Relaxed structures from a DFT study of SiH3 adsorbed on Mo(110) precovered with 2.3 acac per nm²

They can include metastable forms and reference structures, such as a clean host or a free molecule. Learned potentials proposed many of the starting structures, and made any amorphous part.

A slab (C20H31Mo100O8Si), relaxed in rev-vdW-DF2 with the first 50 atoms held:
160
Lattice="13.6343 0 0 -4.5448 12.8545 0 0 0 25" pbc="T T F"
Mo 0 0 6
Mo 2.727 0 6
Mo 5.454 0 6
Mo 8.181 0 6
Mo 10.907 0 6
Mo -0.909 2.571 6
Mo 1.818 2.571 6
Mo 4.545 2.571 6
Mo 7.272 2.571 6
Mo 9.998 2.571 6
Mo -1.818 5.142 6
Mo 0.909 5.142 6
Mo 3.636 5.142 6
Mo 6.363 5.142 6
Mo 9.089 5.142 6
Mo -2.727 7.713 6
Mo 0 7.713 6
Mo 2.727 7.713 6
Mo 5.454 7.713 6
Mo 8.181 7.713 6
Mo -3.636 10.284 6
Mo -0.909 10.284 6
Mo 1.818 10.284 6
Mo 4.545 10.284 6
Mo 7.272 10.284 6
Mo 0.909 1.286 8.226
Mo 3.636 1.286 8.226
Mo 6.363 1.286 8.226
Mo 9.089 1.286 8.226
Mo 11.816 1.286 8.226
Mo 0 3.856 8.226
Mo 2.727 3.856 8.226
Mo 5.454 3.856 8.226
Mo 8.181 3.856 8.226
Mo 10.907 3.856 8.226
Mo -0.909 6.427 8.226
Mo 1.818 6.427 8.226
Mo 4.545 6.427 8.226
Mo 7.272 6.427 8.226
Mo 9.999 6.427 8.226
Mo -1.818 8.998 8.226
Mo 0.909 8.998 8.226
Mo 3.636 8.998 8.226
Mo 6.363 8.998 8.226
Mo 9.089 8.998 8.226
Mo -2.727 11.569 8.226
Mo 0 11.569 8.226
Mo 2.727 11.569 8.226
Mo 5.454 11.569 8.226
Mo 8.181 11.569 8.226
Mo 2.753 0.005 10.426
Mo 8.188 0.005 10.449
Mo 12.712 2.54 10.428
Mo 1.839 2.592 10.44
Mo 7.282 2.57 10.412
Mo -1.794 5.143 10.42
Mo 0.911 5.143 10.413
Mo 3.659 5.143 10.45
Mo 6.394 5.153 10.429
Mo -0.006 7.716 10.437
Mo 2.711 7.714 10.372
Mo 10.916 0.004 10.456
Mo 4.549 2.567 10.483
Mo 9.975 2.577 10.476
Mo 9.103 5.135 10.51
Mo -2.708 7.714 10.459
Mo 5.436 7.712 10.466
Mo 8.176 7.703 10.481
Mo -3.626 10.27 10.479
Mo -0.9 10.281 10.484
Mo 1.81 10.275 10.472
Mo 4.553 10.28 10.468
Mo 7.254 10.259 10.457
Mo -4.521 12.837 10.464
Mo 0.896 12.846 10.502
Mo 1.863 6.375 12.538
Mo 0.914 1.195 12.605
Mo 6.439 1.315 12.63
Mo 11.794 1.297 12.574
Mo 0.013 3.811 12.586
Mo 5.423 3.821 12.614
Mo 4.545 6.39 12.584
Mo 7.183 6.404 12.625
Mo -0.925 6.485 12.636
Mo 0.909 9.012 12.628
Mo 9.046 9.001 12.618
Mo 8.195 11.512 12.626
Mo 2.825 11.604 12.58
Mo 5.434 11.592 12.637
Mo 3.576 1.266 12.672
Mo 9.161 1.306 12.674
Mo 2.682 3.814 12.66
Mo 8.092 3.83 12.675
Mo 11.001 3.836 12.655
Mo 10.007 6.328 12.684
Mo -1.864 8.934 12.685
Mo 3.589 8.926 12.663
Mo 6.402 9.05 12.696
Mo -2.642 11.548 12.662
Mo 0.129 11.632 12.763
O 13.119 0.369 14.042
O 4.471 0.293 14.327
O 3.262 2.696 14.325
O 8.929 2.74 14.304
O 7.888 5.28 14.26
O -3.188 9.023 14.324
O 0.974 10.287 14.306
O 5.77 10.284 14.335
H -0.169 3.894 14.424
Si 0.588 5.426 14.46
H -0.848 6.386 14.495
C 3.384 10.159 14.481
C -3.891 11.278 14.464
C -3.785 12.747 14.539
C 5.66 2.428 14.645
C 4.49 3.324 14.623
C 2.085 9.485 14.632
C -2.787 10.332 14.646
H 3.415 11.283 14.647
C 5.657 0.959 14.701
C 10.142 3.333 14.704
C 9.152 5.783 14.679
C 4.67 9.477 14.663
H 8.72 10.863 14.716
C 10.207 4.774 14.795
H 6.511 2.845 15.196
H 10.998 1.467 15.402
H 11.079 5.122 15.357
H 3.587 5.054 15.543
H 1.154 1.735 15.594
H 8.344 7.579 15.566
C 10.883 2.511 15.733
H 0.72 8.231 15.716
H 6.03 8.185 15.689
C 1.227 0.649 15.757
C 4.385 4.324 15.753
C 9.024 6.754 15.829
C 1.754 8.591 15.808
C 5.001 8.554 15.814
H -1.101 9.597 15.751
C -1.866 10.38 15.839
H 1.816 12.09 15.793
C 6.343 0.328 15.889
H 11.881 2.925 15.93
H 5.336 4.865 15.871
H 2.403 7.71 15.85
H 4.344 7.679 15.857
H -1.346 11.345 15.911
H 2.281 0.424 15.963
H 7.371 0.705 15.992
H 0.708 5.391 15.96
H 10.001 7.191 16.077
H 0.615 0.374 16.636
H 10.308 2.506 16.679
H 4.15 3.809 16.703
H 8.626 6.233 16.72
H 5.789 0.575 16.814
H 4.938 9.094 16.778
H 1.85 9.152 16.757
H -2.44 10.211 16.769

A slab (C20H31Mo100O8Si), relaxed in rev-vdW-DF2 with the first 50 atoms held:
160
Lattice="13.6343 0 0 -4.5448 12.8545 0 0 0 25" pbc="T T F"
Mo 0 0 6
Mo 2.727 0 6
Mo 5.454 0 6
Mo 8.181 0 6
Mo 10.907 0 6
Mo -0.909 2.571 6
Mo 1.818 2.571 6
Mo 4.545 2.571 6
Mo 7.272 2.571 6
Mo 9.998 2.571 6
Mo -1.818 5.142 6
Mo 0.909 5.142 6
Mo 3.636 5.142 6
Mo 6.363 5.142 6
Mo 9.089 5.142 6
Mo -2.727 7.713 6
Mo 0 7.713 6
Mo 2.727 7.713 6
Mo 5.454 7.713 6
Mo 8.181 7.713 6
Mo -3.636 10.284 6
Mo -0.909 10.284 6
Mo 1.818 10.284 6
Mo 4.545 10.284 6
Mo 7.272 10.284 6
Mo 0.909 1.286 8.226
Mo 3.636 1.286 8.226
Mo 6.363 1.286 8.226
Mo 9.089 1.286 8.226
Mo 11.816 1.286 8.226
Mo 0 3.856 8.226
Mo 2.727 3.856 8.226
Mo 5.454 3.856 8.226
Mo 8.181 3.856 8.226
Mo 10.907 3.856 8.226
Mo -0.909 6.427 8.226
Mo 1.818 6.427 8.226
Mo 4.545 6.427 8.226
Mo 7.272 6.427 8.226
Mo 9.999 6.427 8.226
Mo -1.818 8.998 8.226
Mo 0.909 8.998 8.226
Mo 3.636 8.998 8.226
Mo 6.363 8.998 8.226
Mo 9.089 8.998 8.226
Mo -2.727 11.569 8.226
Mo 0 11.569 8.226
Mo 2.727 11.569 8.226
Mo 5.454 11.569 8.226
Mo 8.181 11.569 8.226
Mo 8.191 0.017 10.444
Mo -0.898 2.562 10.419
Mo 0.919 5.14 10.426
Mo 3.632 5.114 10.442
Mo 6.362 5.138 10.423
Mo 0.002 7.694 10.416
Mo 2.743 7.726 10.428
Mo 7.269 10.276 10.401
Mo 0.904 12.838 10.396
Mo 0.013 0.005 10.483
Mo 1.832 2.571 10.469
Mo 4.555 2.568 10.5
Mo 7.266 2.591 10.476
Mo 10.011 2.574 10.463
Mo 9.089 5.135 10.462
Mo 11.81 5.125 10.461
Mo -2.716 7.69 10.452
Mo 5.447 7.705 10.477
Mo 8.199 7.702 10.473
Mo -3.636 10.283 10.467
Mo -0.913 10.269 10.496
Mo 1.826 10.284 10.463
Mo 4.551 10.268 10.46
Mo -1.813 12.833 10.465
Mo 6.382 12.839 10.479
Mo 0.919 1.315 12.612
Mo 9.081 1.303 12.588
Mo 0.026 3.8 12.619
Mo 5.477 3.943 12.65
Mo 10.877 3.898 12.587
Mo -0.926 6.441 12.621
Mo 1.861 6.37 12.564
Mo 4.626 6.487 12.623
Mo -1.71 9.033 12.631
Mo 6.449 9.031 12.637
Mo 9.107 8.978 12.573
Mo 2.709 11.629 12.578
Mo 5.554 11.601 12.605
Mo 6.401 1.198 12.664
Mo 3.741 1.333 12.662
Mo 11.887 1.348 12.656
Mo 8.212 3.747 12.678
Mo 2.779 3.946 12.675
Mo 7.348 6.4 12.655
Mo 10.057 6.455 12.714
Mo 0.976 8.956 12.678
Mo 3.636 9.098 12.704
Mo 8.201 11.505 12.701
Mo -2.739 11.643 12.705
Mo 0.047 11.61 12.668
O 10.374 0.376 14.055
O 5.011 8.022 14.068
O -1.386 10.581 14.081
O 1.341 0.068 14.347
O 6.78 3.481 14.286
O 4.072 3.749 14.3
O 9.616 7.743 14.341
O 3.219 10.426 14.322
H -0.142 3.904 14.468
Si 0.566 5.447 14.481
H -0.95 6.267 14.469
C 5.914 6.996 14.547
C 7.248 7.615 14.473
C 0.858 10.232 14.469
C 6.727 12.209 14.549
C 8.065 12.828 14.477
C 8.524 6.902 14.633
C -0.459 9.574 14.564
H 12.638 1.083 14.725
C 5.207 1.645 14.735
C 6.585 2.138 14.683
C 3.943 2.39 14.67
H 7.272 8.717 14.727
C 2.156 9.571 14.659
H 0.853 11.335 14.727
C 9.331 12.118 14.674
H 5.127 0.728 15.328
H 8.579 1.94 15.495
H 2.009 2.648 15.6
H 4.342 5.964 15.615
H 5.148 11.167 15.602
H 9.803 5.538 15.688
H -1.99 8.5 15.656
C 7.539 1.7 15.769
C 2.992 2.209 15.831
H 8.074 5.164 15.848
C 8.802 5.984 15.799
C 5.391 6.264 15.758
C -0.969 8.883 15.805
H -3.041 10.814 15.819
C 6.171 11.532 15.781
H 7.473 0.615 15.935
H 5.966 5.342 15.918
H 3.474 8.367 15.853
C 2.448 8.749 15.891
H 8.87 10.414 15.94
C 9.586 11.243 15.878
H 2.841 1.143 16.048
H 0.686 5.469 15.983
H 1.77 7.891 15.976
H -0.329 8.029 16.056
H 6.792 10.672 16.063
H 6.154 12.242 16.628
H 7.301 2.219 16.718
H 3.4 2.708 16.73
H 8.775 6.548 16.75
H 5.468 6.9 16.66
H -0.965 9.585 16.661
H 2.34 9.378 16.795
H -4.121 11.843 16.805

A slab (C20H31Mo100O8Si), relaxed in rev-vdW-DF2 with the first 50 atoms held:
160
Lattice="13.6343 0 0 -4.5448 12.8545 0 0 0 25" pbc="T T F"
Mo 0 0 6
Mo 2.727 0 6
Mo 5.454 0 6
Mo 8.181 0 6
Mo 10.907 0 6
Mo -0.909 2.571 6
Mo 1.818 2.571 6
Mo 4.545 2.571 6
Mo 7.272 2.571 6
Mo 9.998 2.571 6
Mo -1.818 5.142 6
Mo 0.909 5.142 6
Mo 3.636 5.142 6
Mo 6.363 5.142 6
Mo 9.089 5.142 6
Mo -2.727 7.713 6
Mo 0 7.713 6
Mo 2.727 7.713 6
Mo 5.454 7.713 6
Mo 8.181 7.713 6
Mo -3.636 10.284 6
Mo -0.909 10.284 6
Mo 1.818 10.284 6
Mo 4.545 10.284 6
Mo 7.272 10.284 6
Mo 0.909 1.286 8.226
Mo 3.636 1.286 8.226
Mo 6.363 1.286 8.226
Mo 9.089 1.286 8.226
Mo 11.816 1.286 8.226
Mo 0 3.856 8.226
Mo 2.727 3.856 8.226
Mo 5.454 3.856 8.226
Mo 8.181 3.856 8.226
Mo 10.907 3.856 8.226
Mo -0.909 6.427 8.226
Mo 1.818 6.427 8.226
Mo 4.545 6.427 8.226
Mo 7.272 6.427 8.226
Mo 9.999 6.427 8.226
Mo -1.818 8.998 8.226
Mo 0.909 8.998 8.226
Mo 3.636 8.998 8.226
Mo 6.363 8.998 8.226
Mo 9.089 8.998 8.226
Mo -2.727 11.569 8.226
Mo 0 11.569 8.226
Mo 2.727 11.569 8.226
Mo 5.454 11.569 8.226
Mo 8.181 11.569 8.226
Mo 2.755 0.004 10.426
Mo 8.186 0.006 10.448
Mo 12.716 2.54 10.425
Mo 1.843 2.593 10.439
Mo 7.284 2.568 10.411
Mo -1.799 5.146 10.43
Mo 0.911 5.144 10.414
Mo 6.395 5.15 10.427
Mo -0.01 7.715 10.438
Mo 2.712 7.714 10.375
Mo 10.918 0.004 10.457
Mo 4.554 2.568 10.485
Mo 9.979 2.573 10.47
Mo 3.662 5.143 10.453
Mo 9.1 5.125 10.483
Mo -2.716 7.706 10.482
Mo 5.425 7.718 10.455
Mo 8.175 7.699 10.481
Mo -3.625 10.268 10.481
Mo -0.902 10.277 10.485
Mo 1.808 10.275 10.473
Mo 4.551 10.284 10.467
Mo 7.254 10.26 10.459
Mo -4.518 12.837 10.463
Mo 0.894 12.847 10.503
Mo 1.861 6.375 12.537
Mo 0.922 1.195 12.604
Mo 6.445 1.326 12.637
Mo 11.805 1.294 12.575
Mo 0.022 3.81 12.587
Mo 5.446 3.834 12.627
Mo 4.551 6.397 12.59
Mo -0.929 6.489 12.643
Mo 7.175 6.474 12.583
Mo 0.91 9.013 12.628
Mo 9.05 9.001 12.62
Mo 8.199 11.517 12.63
Mo 2.827 11.606 12.581
Mo 5.433 11.6 12.637
Mo 3.584 1.271 12.669
Mo 9.15 1.315 12.666
Mo 2.695 3.817 12.656
Mo 8.123 3.832 12.673
Mo 11.031 3.806 12.651
Mo 9.992 6.296 12.714
Mo -1.868 8.92 12.701
Mo 3.59 8.926 12.664
Mo 6.393 9.059 12.699
Mo -2.639 11.544 12.663
Mo 0.127 11.633 12.762
O 13.132 0.378 14.045
O 8.271 5.427 14.066
O 4.472 0.295 14.326
O 3.272 2.703 14.32
O 8.931 2.741 14.326
O -3.19 9.029 14.335
O 0.981 10.291 14.303
O 5.776 10.295 14.338
H -0.122 3.879 14.43
Si 0.599 5.43 14.459
H -0.849 6.374 14.497
C 3.39 10.162 14.48
C -3.884 11.286 14.468
C -3.774 12.755 14.541
C 4.501 3.327 14.627
C 2.091 9.487 14.631
H 3.42 11.286 14.646
C 5.658 0.956 14.705
C 5.665 2.424 14.658
C 10.187 3.229 14.73
C 4.678 9.482 14.661
C -2.781 10.338 14.65
H 8.726 10.874 14.722
C 9.455 5.757 14.774
C 10.38 4.642 14.883
H 6.515 2.831 15.218
H 10.91 1.271 15.328
H 11.289 4.897 15.435
H 3.596 5.057 15.546
H 1.175 1.743 15.593
H 8.634 7.554 15.623
C 10.89 2.308 15.702
H 0.726 8.237 15.718
H 6.041 8.195 15.688
C 1.242 0.657 15.758
C 4.383 4.318 15.765
C 1.76 8.598 15.81
C 5.012 8.563 15.815
H -1.096 9.603 15.757
C -1.862 10.386 15.844
H 1.816 12.08 15.79
C 6.342 0.318 15.891
H 11.924 2.632 15.881
H 5.334 4.853 15.908
C 9.252 6.696 15.926
H 2.411 7.719 15.857
H 4.354 7.688 15.86
H -1.341 11.35 15.915
H 2.295 0.426 15.963
H 7.371 0.692 15.996
H 0.711 5.396 15.961
H 10.222 7.084 16.267
H 0.63 0.386 16.638
H 10.344 2.31 16.664
H 4.125 3.797 16.706
H 5.786 0.561 16.816
H 8.761 6.176 16.77
H 4.95 9.105 16.776
H 1.854 9.163 16.757
H -2.436 10.217 16.774

A slab (C20H31Mo100O8Si), relaxed in rev-vdW-DF2 with the first 50 atoms held:
160
Lattice="13.6343 0 0 -4.5448 12.8545 0 0 0 25" pbc="T T F"
Mo 0 0 6
Mo 2.727 0 6
Mo 5.454 0 6
Mo 8.181 0 6
Mo 10.907 0 6
Mo -0.909 2.571 6
Mo 1.818 2.571 6
Mo 4.545 2.571 6
Mo 7.272 2.571 6
Mo 9.998 2.571 6
Mo -1.818 5.142 6
Mo 0.909 5.142 6
Mo 3.636 5.142 6
Mo 6.363 5.142 6
Mo 9.089 5.142 6
Mo -2.727 7.713 6
Mo 0 7.713 6
Mo 2.727 7.713 6
Mo 5.454 7.713 6
Mo 8.181 7.713 6
Mo -3.636 10.284 6
Mo -0.909 10.284 6
Mo 1.818 10.284 6
Mo 4.545 10.284 6
Mo 7.272 10.284 6
Mo 0.909 1.286 8.226
Mo 3.636 1.286 8.226
Mo 6.363 1.286 8.226
Mo 9.089 1.286 8.226
Mo 11.816 1.286 8.226
Mo 0 3.856 8.226
Mo 2.727 3.856 8.226
Mo 5.454 3.856 8.226
Mo 8.181 3.856 8.226
Mo 10.907 3.856 8.226
Mo -0.909 6.427 8.226
Mo 1.818 6.427 8.226
Mo 4.545 6.427 8.226
Mo 7.272 6.427 8.226
Mo 9.999 6.427 8.226
Mo -1.818 8.998 8.226
Mo 0.909 8.998 8.226
Mo 3.636 8.998 8.226
Mo 6.363 8.998 8.226
Mo 9.089 8.998 8.226
Mo -2.727 11.569 8.226
Mo 0 11.569 8.226
Mo 2.727 11.569 8.226
Mo 5.454 11.569 8.226
Mo 8.181 11.569 8.226
Mo 2.753 0.005 10.425
Mo 8.188 0.005 10.449
Mo 12.712 2.54 10.427
Mo 1.839 2.592 10.44
Mo 7.282 2.57 10.412
Mo -1.794 5.143 10.42
Mo 0.911 5.143 10.412
Mo 3.659 5.143 10.449
Mo 6.395 5.153 10.428
Mo -0.006 7.716 10.437
Mo 2.712 7.715 10.372
Mo 10.916 0.004 10.456
Mo 4.549 2.567 10.483
Mo 9.974 2.577 10.475
Mo 9.103 5.135 10.51
Mo -2.708 7.714 10.459
Mo 5.437 7.712 10.466
Mo 8.177 7.703 10.481
Mo -3.625 10.27 10.48
Mo -0.9 10.281 10.483
Mo 1.81 10.275 10.472
Mo 4.554 10.28 10.468
Mo 7.254 10.259 10.457
Mo -4.521 12.837 10.463
Mo 0.896 12.846 10.502
Mo 1.863 6.375 12.537
Mo 0.915 1.195 12.605
Mo 6.44 1.316 12.63
Mo 11.794 1.297 12.574
Mo 0.012 3.811 12.586
Mo 5.423 3.823 12.613
Mo 4.546 6.39 12.584
Mo 7.184 6.405 12.625
Mo -0.924 6.486 12.636
Mo 0.91 9.012 12.628
Mo 9.047 9.001 12.619
Mo 8.195 11.512 12.626
Mo 2.826 11.604 12.579
Mo 5.434 11.592 12.636
Mo 3.578 1.266 12.673
Mo 9.162 1.305 12.674
Mo 2.681 3.815 12.658
Mo 8.093 3.83 12.676
Mo 11.001 3.836 12.653
Mo 10.007 6.327 12.685
Mo -1.864 8.934 12.685
Mo 3.59 8.926 12.664
Mo 6.402 9.05 12.696
Mo -2.641 11.549 12.662
Mo 0.13 11.632 12.764
O 13.117 0.369 14.041
O 4.475 0.295 14.327
O 3.265 2.698 14.322
O 8.93 2.739 14.303
O 7.894 5.281 14.259
O -3.185 9.026 14.326
O 0.975 10.287 14.306
O 5.772 10.284 14.335
H -0.166 3.892 14.424
Si 0.59 5.425 14.459
H -0.847 6.384 14.495
C 3.386 10.159 14.482
C -3.89 11.28 14.465
C -3.787 12.75 14.539
C 5.663 2.43 14.646
C 4.494 3.326 14.621
C 2.086 9.485 14.632
C -2.786 10.335 14.648
H 3.416 11.283 14.648
C 5.66 0.961 14.703
C 10.144 3.33 14.702
C 9.158 5.781 14.682
C 4.672 9.477 14.663
H 8.721 10.864 14.715
C 10.212 4.77 14.795
H 6.514 2.847 15.197
H 10.996 1.461 15.398
H 11.084 5.118 15.357
H 3.59 5.057 15.538
H 1.14 1.74 15.594
H 8.351 7.576 15.572
C 10.885 2.506 15.731
H 0.722 8.23 15.716
H 6.031 8.185 15.69
H -1.087 9.619 15.747
C 1.223 0.655 15.756
C 4.386 4.327 15.751
C 9.031 6.751 15.833
C 1.755 8.592 15.809
C 5.003 8.556 15.816
C -1.866 10.387 15.841
H 1.82 12.093 15.796
C 6.345 0.332 15.891
H 11.885 2.916 15.925
H 5.337 4.867 15.872
H 2.407 7.713 15.853
H 4.344 7.683 15.861
H -1.363 11.36 15.921
H 2.281 0.441 15.957
H 7.373 0.709 15.994
H 0.711 5.388 15.96
H 10.008 7.188 16.079
H 0.619 0.375 16.638
H 10.312 2.502 16.678
H 4.146 3.812 16.701
H 8.634 6.229 16.724
H 5.79 0.578 16.816
H 4.943 9.098 16.778
H 1.848 9.155 16.756
H -2.438 10.2 16.768
